First-principles data

Compound & Symmetry & Case & Functional & Remark & Result \\
\hline
the gas-phase dissociation Pt(CO)3(CNMe) → Pt(CO)2(CNMe) + CO & - & CNMe: methyl isocyanide & r2SCAN-D4//ωB97X-D3(BJ) & not checked against measurements & 0 K bond dissociation energy 0.82 eV \\
ZrC & Fm$\bar{3}$m & Nb dissolved, rich limits from the elemental reference phases or the onset of spontaneous vacancy formation, neglecting secondary compound phases & r2SCAN meta-GGA & not checked against measurements & Zr-rich equilibrium activation enthalpy of interstitial diffusion, with its most stable site as the zero of energy 10.30 eV; C-rich equilibrium activation enthalpy of interstitial diffusion, with its most stable site as the zero of energy 11.45 eV \\
a-Ta$_{2}$O$_{5}$ & - & reaction Ta-O + H2S → Ta-SH + H-O of one molecule with one Ta-O bond, lowest located in a site search for this bond type & r2SCAN+rVV10 & barely checked against measurements; a learned potential made the glass; probably about 0.2 eV too low, to judge by coupled cluster on molecules; the search is unsure in glasses with a metal; not counting bonds whose product is barely a minimum; the attacked bond doesn't fully break; a higher saddle may lie on the way & ΔE‡ (relative to the separated gas molecule and glass) 0.74 eV \\
first intermediate in the aqueous oxidation of the Si-Si bond of SiH2(OH)-SiH3 (a cluster model of silicon) by H2O2 with HCl & - & 3 further explicit waters, etchant at 1 mol/L, its parts already together, multistep oxidation; at this point: adduct & B3LYP-D4/C-PCM & - & Si–Si(leaving group) distance 2.353 Å \\
a-InGaZnO (In:Ga:Zn = 3:2:1) & - & O atom (neighbours Ga at 1.88 Å (which has 4 O), Ga at 1.93 Å (4 O), In at 2.13 Å (6 O); 1.45 Å from the defect) at an O vacancy (charge +2; the missing O was bonded to 1 In and 2 Ga; nearest metals Ga at 1.7 Å, In at 2.3 Å, Ga at 2.9 Å, Ga at 3.0 Å and In at 3.5 Å) & HSE06 ΔSCF on r2SCAN geometries & not checked against measurements; a learned potential made the glass; without the cell's charged background, about 0.2 eV higher per unit of positive charge & ΔBE(O 1s) relative to the O mean in the defect-free film 0.75 eV \\
SiH$_{2}$CH$_{3}$ adsorbed on the CO-precovered (3.4 nm⁻²), Co/Si-terminated CoSi(100) surface & - & supercell area of 1.17 nm² & r2SCAN+rVV10//rev-vdW-DF2 & the same calculation in rev-vdW-DF2 missed its lab check on clean surfaces; the slab's lower magnetic state isn't used & formation energy referenced to gas-phase CH$_{4}$, SiH$_{4}$ and H$_{2}$ -1.34 eV; adsorption energy difference from the bare surface (positive if weaker) -0.09 eV \\
α-cristobalite SiO$_{2}$(101) with 4.9 Q³ silanols/nm² & - & C atom (in C4H10AlO3; bonded to 2 H, O and C) of the adsorbed product of the step O-AlEt2* + O3 → O-AlEt(OOOEt)* (earlier: AlEt3 monomer binds at O-H and loses Et as C2H6), adsorbate coverage of 0.61 per nm² & HSE06 ΔSCF on r2SCAN+rVV10 geometries & not checked against measurements; the product may have lower forms & C 1s binding energy shift relative to C bonded to 3 H and C in gas-phase AlEt3 1.09 eV \\
the gas-phase oxidative addition IrCl3 + SiH2Cl2 → IrH(SiHCl2)Cl3 & - & - & transition-state theory with Eckart tunneling on CCSD(T)//ωB97X-D3(BJ) & the same calculation in ωB97M-V missed its lab check on rates; overstated, as the saddle lies below the reactants; may be far slower at low pressure; another path may be far faster; strong spin-orbit coupling is left out; its basis overbinds saddles with such heavy atoms, so the barrier is probably too low & log₁₀ of the rate coefficient in cm³ molecule⁻¹ s⁻¹ at 100 °C in the high-pressure limit -12.3; log₁₀ of the rate coefficient in cm³ molecule⁻¹ s⁻¹ at 200 °C in the high-pressure limit -12.9; log₁₀ of the rate coefficient in cm³ molecule⁻¹ s⁻¹ at 300 °C in the high-pressure limit -13.2; log₁₀ of the rate coefficient in cm³ molecule⁻¹ s⁻¹ at 400 °C in the high-pressure limit -13.5 \\
amorphous HfO2 on monolayer WS2 & - & O atom (bonded to 3 Hf at 2.00 to 2.30 Å; 3.5 Å from the defect's centre; 6.7 Å into the amorphous HfO2 from the interface) at an O vacancy (charge +2; 6.2 Å into the amorphous HfO2 from the interface) in a stack & HSE06 ΔSCF on HSE06+D3(BJ) geometries & atoms' shifts narrowly missed their lab check; one small model of the interface; includes a wider rearrangement of the stack & O 1s core-level shift (CLS) referenced to the same atom in the defect-free cell 0.96 eV \\
clean Ni(111) single-crystal surface & - & ordered monolayer of the amine C12H27N (R-NH2 → RNH2*, R = dodecyl) & r2SCAN+rVV10 on rev-vdW-DF2 geometries & this kind of calculation missed its lab check & SAM packing density with the lowest energy per adsorbate (3.85 vs 4.81 vs 5.5) 3.85 molecules/nm² \\
ordered In$_{0.25}$Al$_{0.75}$P & P$\bar{4}$3m & W interstitial (W$_{\mathrm{i}}$), ordered alloy & HSE06 hybrid DFT & a lower state may be missing; this method missed its lab check & lower limit of the stable charge states 0.00 e \\
Cd-doped wurtzite ZnS with Cd on 50% of cation sites & - & stress-free, Zn$_{24}$Cd$_{24}$S$_{48}$ SQS supercell, one configuration, monodomain & DFT (PBEsol) & not checked against measurements & d$_{33,f}$ with in-plane substrate clamping, along c 2.72 pm/V \\
amorphous InGaZnO$_{4}$ cooled from the melt at 270 K/ps & - & O atom (bonded to 1 In, 1 Ga and 1 Zn; 3.74 Å from the defect) at interstitial H (charge +1; as a hydroxyl; nearest metals Zn at 2.6 Å, In at 2.6 Å, In at 2.7 Å, Zn at 2.9 Å and Ga at 3.2 Å) & r2SCAN meta-GGA & not checked against measurements; a learned potential made the glass; includes a lasting rearrangement of the glass; without the cell's charged background, about 0.2 eV higher per unit of positive charge; with the core hole its sign may differ & ΔE$_{B}$(O 1s, initial state) with respect to the pristine-film O average 0.29 eV; O 1s binding energy shift without final-state effects, relative to the same atom in the absence of the defect 0.02 eV \\
MgO & Fm$\bar{3}$m & Ge substitutional on Mg (GeMg), M$_{tot}$ = 1 μ_B at q = +1, M$_{tot}$ = 0 μ_B at q = 0 & DD-r2SCAN + one-dimensional multiphonon theory with HSE06 coupling & one charge is never the lowest (negative U); other routes probably dominate; such values missed their lab check badly, and real capture can be far faster & electron capture cross-section σ$_{n}$ at 300 K via direct multiphonon emission, defect charge q = +1 before capture 1.3e-17 cm² \\
clean InAs(001)-β2(2×4) & - & reaction Sb(CH3)3(g) → Sb(CH3)2* + CH3* (dissociative adsorption) at the two atoms of one dimer (bare As and bare As), topmost dimer, cell area 2.96 nm² & rev-vdW-DF2//r2SCAN+rVV10 & r2SCAN+rVV10 missed its lab check on barriers; a higher saddle may lie on the way; the saddle covers only part of the step & TS energy vs. separated reactants 1.39 eV \\
near-interfacial V_O in an amorphous La$_{2}$O$_{3}$/SiO$_{2}$ bilayer, both layers amorphous & - & at a depth of 3.1 Å in amorphous La$_{2}$O$_{3}$ from interface 1, 4-fold coordinated by La & HSE06 hybrid DFT & one site in one model & total spin magnetization in charge state 0 0.00 μ_B; shortest La···La separation across the vacancy, charge state 0 3.88 Å; largest Hirshfeld-projected spin on any one atom, an La atom, charge state 0 -0.20 μ_B \\